With harmonic transition-state theory on optB88-vdW//rev-vdW-DF2, we obtain for the reaction Ru(Cp)* → Ru(cyclo[CCHCHCHCH])* + H* on Al/Ru-terminated RuAl(110) (remark: the same calculation in rev-vdW-DF2 missed its lab check on barriers; an adsorbate's ring lies on the surface, and has nearly left its metal) a log10 of the backward rate constant in s⁻¹ (300 °C, per site at unit coverages) of 4.1.
With ωB97X-D3(BJ), we obtain for gaseous NbCl5(PMe3)⁻ (doublet, anion of: pentachloro(trimethylphosphine)niobium) a Hirshfeld charge on the Nb atom of 0.51 e, a least positive Hirshfeld charge on one Cl atom of -0.35 e, a most positive Hirshfeld charge on one Cl atom of -0.27 e, a Hirshfeld charge on the trimethylphosphine ligand of 0.07 e, a Hirshfeld spin population on the Nb atom of 0.78 and a lowest Hirshfeld spin population on one Cl atom of 0.00.
Calculations on interstitial O near the interface of amorphous ZrO2 on amorphous SiO2 (0.4 Å into the amorphous ZrO2 from interface 1, bonded to 1 O + 1 Zr at charge +2, bonded to 1 Si + 1 Zr at charge -2) with HSE06 hybrid DFT (remark: one site in one model; the glass itself may hold the carrier; includes a wider rearrangement of the stack; not converged with the cell's size; this method missed its lab check; includes rebonding) yield a mass-weighted displacement ΔQ between the charge states (+2/+1) of 8.4 amu^½ Å.
Calculations on the band of the Si-O stretch of OH bonded to Si (mixed with the bend of OH bonded to Si; motion of the slab's own bonds; 2 modes per cell) at the reacting site after the step O-Mo(NMe2)3* → O-MoH(NMe2)2* + MeN=CH2 (earlier: Mo(NMe2)4 binds at O-H and loses NMe2 as HNMe2) on OH-terminated α-cristobalite SiO2(101) with 4.9 single Si-OH groups per nm² (1.6 nm² cell) with r2SCAN+rVV10 (remark: such values missed their lab check in r2SCAN+rVV10; the product may have lower forms) yield a harmonic wavenumber (intensity-weighted mean) of 916 cm-1 and a harmonic wavenumber with D in place of H of 867 cm-1.